Simulation summary

With GGA-PBEsol, we obtain for Ba2LaRuO6 (R-3) (under uniaxial strain of +3% in the [0001] direction, other dimensions fixed) a theoretical bandgap of 0.18 eV.
With DFT-LDA, we obtain for Ti2Zr2S7Se (P3m1) a theoretical bandgap of 0.00 eV.
With PBEsol+DMFT, we obtain for NiZrO3 (R-3) a theoretical bandgap of 4.47 eV.
With DFT-LDA, we obtain for CsMnVCl6 (P312) a theoretical bandgap of 0.00 eV.
Calculations on CaP4 (P21/c) with HSEsol yield a theoretical bandgap of 1.00 eV.
With PBEsol+DMFT, we obtain for CrTiSiC3 (P3m1) a theoretical bandgap of 0.00 eV.
Calculations on Sc2GeO4 (R-3m) (under 6 GPa pressure) with SCAN yield a theoretical bandgap of 2.42 eV.
Calculations on ε-trinickel nitride ((10-10) in-plane biaxial strain of +3%) with r2SCAN+rVV10 yield a theoretical bandgap of 0.00 eV.
With HSE12, we obtain for Ba2AuNiSb2 (P-6m2) a theoretical bandgap of 0.00 eV.
Calculations on InAlO3 (R3c) ((10-10)-plane biaxial strain: -3%, cell clamped out of plane) with HSE06 hybrid DFT yield a theoretical bandgap of 4.34 eV.
Calculations on NaHgPbSb (F-43m) with HSE06 hybrid DFT (remark: doubtful: the gap is so narrow that the bands may be crossed or inverted) yield a theoretical bandgap of 0.07 eV.
Calculations on Hf4MoGa (P4/mcc) with HSE06 hybrid DFT yield a theoretical bandgap of 0.00 eV.